crystal  space group  case  method  remark  specific surface energy [J m⁻²]  observed
BaLu₂Rh₆(0001)  P-3m1  -  DFT (PBE)  -  0.53  -
ThBe2  P6/mmm  (10-10) surface  r2SCAN meta-GGA  -  1.73  -
CsTlF2  P21/m  (100) surface  r2SCAN+rVV10  -  0.20  -
Al(110)  -  -  DFT (PBE)  -  1.01  Al (Fm-3m): mean surface energy 0.98 J/m²
Hf₂Bi(001)  C2/m  -  r2SCAN+rVV10  -  0.62  -
MoN₂(0001)  P6₃/mmc  -  r2SCAN meta-GGA  -  2.13  -
LaIr₃B₂(20-1)  C2/m  -  r2SCAN meta-GGA  -  1.40  -
Ba₃GeO(110)  Pm-3m  -  DFT (PBE)  -  0.32  -
LuPt2In  Fm-3m  (111) surface  r2SCAN meta-GGA  -  1.28  -
LuPdPb  F-43m  (111) surface  r2SCAN+rVV10  -  1.33  -
orthorhombic WP₂(041)  -  -  r2SCAN+rVV10  -  2.15  -
CuSe2  Pnnm  (101) surface  DFT (PBE)  -  0.17  -
LaIr₂Ga₂(001)  P4/nmm  -  DFT (PBE)  -  1.35  -
AlB2-type UB₂(10-12)  -  -  DFT (PBE)  -  3.03  -
YRh3B2  P6/mmm  (20-21) surface  r2SCAN+rVV10  -  2.27  -
Ba₂NiSi₃(21-30)  P-62m  spin polarization neglected  r2SCAN meta-GGA  -  0.95  -
ThGe₂(21-30)  P6/mmm  -  r2SCAN+rVV10  perhaps lowered by a distortion  0.82  -
Pt₃Ga₇(211)  Im-3m  -  r2SCAN meta-GGA  -  1.06  -
Li₂BaI₄(131)  Cccm  -  r2SCAN+rVV10  -  0.24  -
AcRhGe(001)  P4/nmm  -  r2SCAN meta-GGA  -  0.37  -
LiCu(110)  Pm-3m  -  r2SCAN+rVV10  -  0.89  -
AcS(11-20)  P-6m2  -  r2SCAN+rVV10  -  0.99  -
CsCl-type ThTe(100)  -  -  DFT (PBE)  -  0.95  -
PbSnTe2  P4/nmm  (110) surface  r2SCAN+rVV10  -  0.30  -